Calculated properties

Within HSE06, CrO3 [No. 40] is found to have a calculated least direct gap of 3.49 eV and a calculated band gap with spin-orbit coupling of 3.41 eV. In experiments on CrO3 (Ama2), the band gap is 2.0 eV and the optical gap is 2.0 eV (crystalline). Within r²SCAN+rVV10, BaGeS3 [No. 14] is found to have a calculated least direct gap of 2.39 eV. Within r2SCAN, Rb2IF7 [No. 15] is found to have a calculated least direct gap of 4.04 eV and a calculated band gap with spin-orbit coupling of 3.87 eV. Cd2SeS [No. 115] was studied in HSE06, where its calculated least direct gap equals 1.76 eV and its calculated band gap with spin-orbit coupling equals 1.69 eV.